Q: What does r²SCAN+rVV10 give for rhombohedral ordered SnTe0.75S0.25 (R-3m, rhombohedral)?
A: The Sn 5s electron count per atom (filled states) is 1.9, the occupied Sn 5s band center relative to the Fermi level is -6.72 eV, the Sn 5p electron count per atom (filled states) is 1.9, the Te 5s electron count per atom (filled states) is 1.8, the occupied Te 5s band center relative to the Fermi level is -11.97 eV and the Te 5p electron count per atom (filled states) is 4.3.

Q: What does r²SCAN give for orthorhombic Bi4 Ca2 Rh3 (Fmmm, orthorhombic)?
A: The ⟨q_Bader⟩(Ca) is 1.42 e, the ⟨q_Bader⟩(Rh) is -0.71 e and the ⟨q_Bader⟩(Bi) is -0.18 e.

Q: What does r²SCAN+rVV10 give for KY3Ag2Se6 (C2/m)?
A: The electron effective mass for density of states calculations is 0.85 m₀, the effective density of states for electrons at T = 300 K is 2e+19 per cm³, the energy separation to the next conduction band is 0.23 eV, the hole effective mass is 0.47 m₀, the hole DOS mass m_dh is 0.66 m₀ and the effective DOS N_v (T = 300 K) is 1.4e+19 per cm³.

Task: estimate the r²SCAN result for tetragonal N1 Sn1 Sr1 (P4/nmm, tetragonal).
Answer: absorptive part of the interband relative permittivity at 0.5 eV 8.5, absorptive part of the interband relative permittivity at 0.75 eV 5.3, absorptive part of the interband relative permittivity at 1 eV 4.5, absorptive part of the interband relative permittivity at 1.25 eV 4.5, absorptive part of the interband relative permittivity at 1.5 eV 2.9 and absorptive part of the interband relative permittivity at 2 eV 2.0

Q: What does HSE give for monoclinic Ba2 Li1 N4 Re1 (P2_1/m, monoclinic)?
A: The theoretical direct band gap is 2.83 eV, the theoretical band gap in the presence of spin-orbit coupling is 2.83 eV and the theoretical minimum vertical band gap in the presence of SOC is 2.83 eV.

Q: What does r²SCAN give for monoclinic Cu1 F6 Li1 Ru1 (Pc, monoclinic)?
A: The electron m* at 23° relative to [101] is 5.6 m₀, the electron mass parallel to the b-axis is 19 m₀ and the electron m* at 22° relative to [10−1] is 20 m₀.

Task: estimate the r²SCAN+rVV10 result for triclinic As2 Br2 Cl1 Hg6 (P-1, triclinic).
Answer: EFG tensor eigenvalue V_zz for As 3.97 ×10²¹ V/m², electric field gradient asymmetry η at the arsenic nucleus 0.78, magnitude of e²qQ/h at the As site 29.8 MHz, highest-frequency As NQR line 16.4 MHz, EFG tensor eigenvalue V_zz for Br 33.3 ×10²¹ V/m² and electric field gradient asymmetry η at the bromine nucleus 0.20

Task: estimate the r²SCAN+rVV10 result for monoclinic Cl6 Ga1 Rb5 (C2/m, monoclinic).
Answer: electron effective mass m* 1.30 m₀

Q: What does r²SCAN give for tetragonal Au1 Ba1 Ga1 Pd1 Sn1 (P4/nmm, tetragonal)?
A: The magnitude of e²qQ/h at the Pd site is 168 MHz, the highest-frequency Pd NQR line is 50.3 MHz, the EFG tensor eigenvalue V_zz for Ga is -3.32 ×10²¹ V/m², the electric field gradient asymmetry η at the gallium nucleus is 0.00, the magnitude of e²qQ/h at the Ga site is 13.7 MHz and the highest-frequency Ga NQR line is 6.87 MHz.

Q: What does r²SCAN give for rhombohedral Ba2 Ga1 Pd6 Sb1 (R-3m, rhombohedral)?
A: The reflectance (λ = 450 nm) is 48 %, the reflectance (λ = 550 nm) is 50 %, the reflectance (λ = 633 nm) is 48 % and the reflectance (λ = 650 nm) is 47 %.

Task: estimate the r²SCAN shifted to the HSE06 gap result for spinel mercury indium sulfide.
Answer: n(0) 2.67, clamped-ion dielectric permittivity ε(∞) 7.15, refractive index at a wavelength of 589 nm 2.97, energy at which direct absorption first reaches 1 per micrometre 1.71 eV, theoretical onset–gap separation (E_onset − E_gap) 0.29 eV and energy at which direct absorption first reaches 10 per micrometre 2.67 eV

Q: What does r²SCAN give for Sr5PdPt (P21/m)?
A: The EFG tensor eigenvalue V_zz for Pd is -3.27 ×10²¹ V/m², the electric field gradient asymmetry η at the palladium nucleus is 0.99, the magnitude of e²qQ/h at the Pd site is 52.1 MHz and the highest-frequency Pd NQR line is 13.8 MHz.